CdCu2ZnO4 in No. 111 / MS-B86bl (remark: doubtful: the cell and its end members may not have kept one structure) / mixing energy relative to Cd3ZnO4 and Cu3ZnO4 in the P-43m structure: -28.97 meV atom⁻¹